{"compound": "La8As5P", "space_group": "I-4", "system": "neutral As monovacancy (VAs) (site 2 of 2), 28-atom supercell", "method": "DFT-HSE06", "density of states within about 0.4 eV of the Fermi energy [states/eV per atom]": 0.777}
{"compound": "Ti3Mo4RuN8", "space_group": "Cm", "method": "HSE12", "density of states within about 0.4 eV of the Fermi energy [states/eV per atom]": 0.194}
{"compound": "Fe5Al8", "space_group": "I-43m", "system": "substitutional Hg on the Al site (HgAl) (11-fold site), substitution level 1/16", "method": "DFT-r2SCAN", "density of states within about 0.4 eV of the Fermi energy [states/eV per atom]": 0.405, "spin polarization near the Fermi level [%]": -44.79, "total spin magnetic moment of the cell [μ_B]": 17.42, "largest local spin magnetic moment μ_spin [μ_B]": 2.348}
{"compound": "Ba3In5", "space_group": "P63/mmc", "method": "DFT-PBEsol", "density of states within about 0.4 eV of the Fermi energy [states/eV per atom]": 0.559}